Ta2V0.5Mg0.5O6 (P42/mnm), chemically disordered alloy by r2SCAN+U -> average magnitude of the local V spin moment (atomic spheres) 2.13 μ_B
Zn1.5Ni0.5P2O7 (C2/m), chemically disordered alloy by r2SCAN+U -> average magnitude of the local Ni spin moment (atomic spheres) 1.71 μ_B
Fe2.25Ti0.75AlC (Pm-3m), chemically disordered alloy by r2SCAN -> average magnitude of the local Fe spin moment (atomic spheres) 2.20 μ_B, average magnitude of the local Ti spin moment (atomic spheres) 0.08 μ_B
Pt0.15Mo0.85S2 (R3m), chemically disordered alloy by r2SCAN+rVV10 -> average magnitude of the local Mo spin moment (atomic spheres) 0.10 μ_B
Co2Mn0.5Hf0.5Sn (Fm-3m), random alloy by r2SCAN -> average magnitude of the local Co spin moment (atomic spheres) 1.08 μ_B, average magnitude of the local Hf spin moment (atomic spheres) 0.18 μ_B, average magnitude of the local Mn spin moment (atomic spheres) 3.57 μ_B
CaRh0.75V0.25O3 (Pnma), chemically disordered alloy by r2SCAN+U -> average magnitude of the local Rh spin moment (atomic spheres) 0.35 μ_B, average magnitude of the local O spin moment (atomic spheres) 0.06 μ_B
LuCo0.5Ni0.5O3 (Pnma), chemically disordered alloy by r2SCAN+U -> average magnitude of the local Ni spin moment (atomic spheres) 1.11 μ_B
ZrV0.5Zn1.5 (Fd-3m), chemically disordered alloy by r2SCAN -> average magnitude of the local Zr spin moment (atomic spheres) 0.40 μ_B, average magnitude of the local V spin moment (atomic spheres) 1.37 μ_B
Ca0.125Gd0.875TiO3 (Pnma), chemically disordered alloy by r2SCAN+U -> average magnitude of the local Gd spin moment (atomic spheres) 6.83 μ_B, average magnitude of the local Ti spin moment (atomic spheres) 0.58 μ_B
Zr0.625Cr0.375O2 (P21/c), random alloy by r2SCAN -> average magnitude of the local Cr spin moment (atomic spheres) 1.71 μ_B
MgV0.5Al1.5O4 (I41/amd), random alloy by r2SCAN+U -> average magnitude of the local V spin moment (atomic spheres) 1.53 μ_B
V0.25Ti0.75O2 (Pbca), chemically disordered alloy by r2SCAN -> average magnitude of the local V spin moment (atomic spheres) 0.74 μ_B
LaTi0.5Sc0.5O3 (Pnma), random alloy by r2SCAN+U -> average magnitude of the local Ti spin moment (atomic spheres) 0.66 μ_B
Ga1.75Fe0.25O3 (R-3c), chemically disordered alloy by r2SCAN+U -> average magnitude of the local Fe spin moment (atomic spheres) 3.94 μ_B
Fe2Mn0.75V0.25Al (I4/mmm), chemically disordered alloy by r2SCAN (remark: The cell didn't keep the structure that is given, since it was strained by 11%, so its values are those of a distorted form) -> average magnitude of the local Fe spin moment (atomic spheres) 2.47 μ_B, average magnitude of the local Mn spin moment (atomic spheres) 3.22 μ_B, average magnitude of the local V spin moment (atomic spheres) 0.82 μ_B
Y0.5Gd1.5Ti2O7 (Fd-3m), chemically disordered alloy by r2SCAN -> average magnitude of the local Gd spin moment (atomic spheres) 6.82 μ_B